Simulation summary

[r2SCAN] (001) Na2S2O7 surface in P-1, triclinic: ionization energy = 7.74 eV
[r2SCAN] (100) CuNiO2 surface in C2/m, monoclinic: ionization energy = 4.96 eV
[r²SCAN+rVV10] (001) K2OsO3 surface in Immm, orthorhombic: ionization energy = 2.34 eV
[r2SCAN] (12-2) Hg8Cd7PdO16 surface in P-1, triclinic: ionization energy = 5.01 eV
[r²SCAN+rVV10] (010) Al7As5Se3 surface in Pmc2_1, orthorhombic: ionization energy = 5.99 eV
[r2SCAN] MgBe2(PO4)2 in P-3, (01-11) surface: ionization energy = 7.74 eV
[r2SCAN] (010) KCuZrS3 surface in Cmcm, orthorhombic: ionization energy = 2.13 eV
[r2SCAN] (110) Tb2Ge2O7 surface in C2/m, monoclinic (remark: 4f levels left out): ionization energy = 6.73 eV
[r2SCAN] (01-12) α-Rh2O3 surface: ionization energy = 5.01 eV
[r2SCAN] (110) GaCrSiO5 surface in Pnnm, orthorhombic: ionization energy = 7.30 eV
[r²SCAN+rVV10] (100) Li2BaGeTe4 surface in I-42m, tetragonal: ionization energy = 5.75 eV
[r2SCAN] (110) Be4TeO7 surface in F-43m, cubic: ionization energy = 7.93 eV
[r2SCAN] (101) MgZnPtO4 surface in Imma, orthorhombic: ionization energy = 3.79 eV
[r²SCAN+rVV10] La3NTe3 in C2/m, (11-1) surface: ionization energy = 4.67 eV
[r²SCAN+rVV10] (001) Li2MgSnSe4 surface in I-42m, tetragonal: ionization energy = 5.03 eV
[r2SCAN] (001) scheelite-type CaMoO4 surface in I4_1/a, tetragonal: ionization energy = 7.74 eV
[r2SCAN] Tl3Hf7TaSb4S24 in P312, (0001) surface: ionization energy = 5.00 eV
[r2SCAN] (121) perovskite GdScO3 surface: ionization energy = 6.31 eV
[r2SCAN] (110) chalcopyrite MgSiP2 surface: ionization energy = 5.64 eV
[r2SCAN] Ca3Lu2Ge3O12 in Ia-3d, (110) surface: ionization energy = 5.55 eV
[r2SCAN] (100) K3Ca12Bi4Se3I3Br6 surface in Pm-3n, cubic: ionization energy = 3.55 eV
[r²SCAN+rVV10] (021) Rb2AgVSe4 surface in Fddd, orthorhombic: ionization energy = 4.05 eV
[r2SCAN] (110) BiAsO4 surface in P2_1/c, monoclinic: ionization energy = 7.58 eV
[r²SCAN+rVV10] (01-1) Nb2Se9 surface in P-1, triclinic: ionization energy = 5.04 eV